compound & symmetry & case & method & remark & result \\
\hline
hydroxylated α-cristobalite SiO$_{2}$(101) (single silanols, 4.9 OH/nm²) & - & O atom (in C3H9O3Si; bonded to 2 O) of the adsorbed product of the step O-SiMe3* + O3 → O-SiMe2(OOOMe)* (earlier: SiMe3(NMe2) binds at O-H and loses NMe2 as HNMe2), surface concentration Γ = 0.61 nm⁻² & r2SCAN on r2SCAN+rVV10 geometries & the product may have lower forms; less sure, as electrons probably drifted into a level that the hole pulls down & Bader charge of O (with the core hole, counting its charge) 0.01 e; adsorbate's gain of Bader electrons with the core hole (which overstates the charge transfer) 0.09 \\
bare monoclinic HfO2(-111) & - & band of the skeletal bend at N bonded to two C and two Hf (mixed with the antisymmetric Hf-N stretch of N bonded to two C and two Hf; skeletal bend at Hf bonded to N and six O; the lower in wavenumber of 2 such; one mode per cell) at the reacting site after the step SiMe3(NMe2) → SiMe3* + NMe2*, 1.3 nm² cell & r2SCAN+rVV10 & not checked against measurements; the product may have lower forms; less sure, as it couples to atoms that were held & infrared intensity (per cell, field normal to the surface) 5.8 km/mol \\
H adatom on the Ru(0001) surface with an initial C$_{6}$H$_{6}$ areal density of 1.3 nm⁻² & - & simulation cell of 1.59 nm² in the surface plane & optB88-vdW//rev-vdW-DF2 & the same calculation in rev-vdW-DF2 missed its lab check on clean surfaces; the clean surface's cell may differ in width & change in adsorption energy from the clean surface (positive if weaker) 0.02 eV \\
Si–H bond cleavage in SiH(SiH$_{3}$)$_{2}$-H (Si cluster model) by H2O in aqueous solution & - & associative mechanism, in pure water, 4 extra water molecules treated explicitly & DLPNO-CCSD(T)/CBS//B3LYP-D4 plus ωB97M-V/SMD solvation & this method missed its lab check & Gibbs energy of the reactant complex relative to the separated reactants (25 °C) 27.8 kJ/mol; Gibbs energy of the intermediate relative to the separated reactants (adduct, 25 °C) 132.5 kJ/mol; Gibbs energy of the second transition state relative to the separated reactants (Si-H breaks and 2 H transfers, 25 °C) 141.4 kJ/mol; Gibbs energy of the product complex relative to the separated reactants (25 °C) -21.9 kJ/mol \\
clean molybdenum (110) surface & - & reaction Mo(NtBu)2(NMe2)2 → Mo(NtBu)(NMe2)2* + NtBu* (Mo(NtBu)2(NMe2)2 = bis(tert-butylimido)bis(dimethylamido)molybdenum), supercell area 1.54 nm², p$_{gas}$ = 10 Pa & transition-state theory on optB88-vdW//r2SCAN+rVV10 & r2SCAN+rVV10 missed its lab check on sticking probabilities & Arrhenius activation energy of the reaction from the adsorbed state (250 °C) 0.44 eV; log10 of the rate constant of the reaction from the adsorbed state in s⁻¹ (250 °C) 9.5; log10 of the reverse rate constant in s⁻¹ (250 °C) 1.0; log10 of the reaction probability per collision (250 °C) 0.0 \\
gas-phase dissociative electron attachment e⁻ + SnMe2(OH)2 → SnMe(OH)2⁻ + CH3 & - & - & B2GP-PLYP-D3(BJ)//ωB97X-D3(BJ) & not checked against measurements & thermochemical threshold energy at 0 K 0.55 eV \\
SiCl2N(C(CH3)(NCH(CH3)2))(CH(CH3)2) adsorbed on Ni-terminated δ-Ni2Si(100) (axes b < a < c) & - & - & rev-vdW-DF2 & - & net Bader charge on the adsorbate -0.10 e; work function change on adsorption (one adsorbate per 1.57 nm²) -0.74 eV; highest harmonic wavenumber of the adsorbate 3066 cm-1 \\
m-ZrO$_{2}$($\bar{1}$11) surface hydroxylated with 4.5 bridge-bonded OH per nm² & - & reaction OH* + CF3COOH → O2CCF3* + H2O (surface group's replacement), 1.33 nm² slab cell & r2SCAN+rVV10 & the saddle covers only a later part of the step & Bader charge of the reacting H atom at the transition state 0.63 e \\
Ta_2 on clean Ge(100)-p(2×2) with buckled dimers & - & putative global minimum, including any reaction with the surface & rev-vdW-DF2 & the same calculation in r2SCAN+rVV10 missed its lab check; may include a change of the surface itself; it reacts with the surface, and a lower structure may well be missing & binding energy per atom against isolated adatoms (positive if bound) 0.34 eV; energy per atom relative to the bulk metal 1.30 eV; binding energy per atom against free atoms (positive if bound) 6.96 eV \\
Si$_{2}$N$_{2}$O (disilicon dinitride oxide) & Cmc2$_{1}$ & vacant Si site, charge -3, spin 1/2, about C1 symmetry, nucleus: Si with 1 O at 1.63 Å and 3 N at 1.65 to 1.74 Å, 1.65 Å from the atom with the most spin & HSE06 & - & net spin on the atom (in its Voronoi cell) 0.006 electrons; net s spin on the atom (in its PAW sphere) -0.003 electrons; net p spin on the atom (in its PAW sphere) -0.005 electrons; net d spin on the atom (in its PAW sphere) 0.010 electrons \\
amorphous mixed oxide of indium, gallium and zinc in the atomic proportions 2:1:1 & - & O atom (bonded to 1 In, 1 Ga and 1 Zn at 1.84 to 2.27 Å), quenched, defect-free, sample ID 1 & r²SCAN & such values missed their lab check; a learned potential made the glass & quadrupole coupling C_Q of ¹⁷O 3.78 MHz; field-gradient asymmetry η 0.79 \\
Si-N cleavage reaction in the SiN_x wet etch by aqueous HF (model cluster Si(NH$_{2}$)$_{3}$-NHSiH$_{3}$) & - & explicit solvation by 3 further H2O, 1 mol dm⁻³ etchant, by an associative mechanism & ωB97M-V/C-PCM//B3LYP-D4 & this method missed its lab check & Gibbs energy of the reactant complex relative to the separated reactants (25 °C) 12.0 kJ/mol; Gibbs energy of the first transition state relative to the separated reactants (Si-F forms, 25 °C) 20.5 kJ/mol; Gibbs energy of the first intermediate relative to the separated reactants (adduct, 25 °C) -41.2 kJ/mol; Gibbs energy of the second intermediate relative to the separated reactants (adduct, 25 °C) 16.3 kJ/mol; Gibbs energy of the third transition state relative to the separated reactants (H transfer, 25 °C) 23.1 kJ/mol; Gibbs energy of the third intermediate relative to the separated reactants (adduct, 25 °C) -0.3 kJ/mol \\